## MgZn7Se8 [F-43m], erbium substitutional on zinc, atomically ordered alloy, substitution at the 4b Wyckoff site, 4 neighbouring Se atoms, average site–Se distance 2.47 Å
DD-RSH-CAM + a hydrogenic model with r2SCAN's band mass results
remark: this method missed its lab check; 4f levels left out
transition level above valence band (+1/0): 3.18 eV
transition level below conduction band (+1/0): 0.02 eV

## decomposition of surface-bound CF3C(O)O to surface-bound CF2C(O)O and F on Ir(111) with 5.8 coadsorbed O atoms per nm², cell cross-section 1.03 nm^2
rev-vdW-DF2 results
remark: this method missed its lab check on clean surfaces' barriers
activation barrier from the adsorbed reactant: 2.16 eV
reverse activation barrier from the separately adsorbed products: 1.52 eV
energy of the transition state less that on the clean surface, both relative to the gas: 0.77 eV